DFT results

orthorhombic Fe$_{5}$Ge$_{2}$Si in Fmmm, No. 69; r²SCAN (remark: not the ground state); net moment 0.00 μB/atom
orthorhombic CrFeB$_{2}$ in Cmcm, No. 63; r²SCAN; density 6.396 g/cm³; mean distance to the nearest neighbour 1.955 Å; lattice constant a 2.943 Å; lattice constant b 9.563 Å; lattice constant c 4.777 Å; mean distance from the Cr site to its 14 nearest neighbours 2.370 Å
trigonal Ga$_{5}$Al$_{3}$TeSe$_{7}$ in P3m1, No. 156, ε$_{biax}$ = -0.75% in the (0001) plane; r2SCAN+D3(BJ); mean electron mass 0.53 m_e
Ti5WRe4 in P4/mmm, at 4 GPa; r²SCAN; bulk modulus 246 GPa